Simulation summary

At the DD-PBE0 on HSE06 geometries level, the complex formed by a gallium substitutional on hafnium and an interstitial hydrogen atom in HfZrO4 (hafnium zirconate) (#7) (polar orthorhombic phase, Hf and Zr in alternate (001) planes, charge -1, spin 1/2, about C1 symmetry, nucleus: O with 1 Ga at 1.87 Å, 1 Hf at 2.08 Å and 1 Zr at 2.13 Å, 1.87 Å from the atom with the most spin) (remark: this charge is never the stable one) shows an a_iso(¹⁷O) of -57.6 MHz, an A_dip(¹⁷O) (A∥ = A_iso + 2A_dip) of -9.01 MHz, a ¹⁷O CQ of -3.30 MHz and a Voronoi spin population of the atom of 0.057 electrons.